Calculated properties

Ca4Ga3Si5 (space group Pmm2)
functional: r2SCAN, for the best-conducting or the mean polarisation
remark: above a zero of ε1 at 1.80 eV that is too damped to count
energy ħω_pl of the lowest plasma resonance (highest-conductivity or mean polarisation): 13.89 eV

Sr2Mg2AgP3 (space group P6_3/mmc, #194)
functional: r²SCAN
conduction-band density of states effective mass: 1.239 m_e
electron effective mass in the lightest direction: 0.32 m_e
heaviest principal electron mass: 1.16 m_e
interband spacing to the next-higher band at the electron band edge: 0.16 eV
DOS effective mass m_d* for holes: 1.054 m_e
hole effective mass in the lightest direction: 0.245 m_e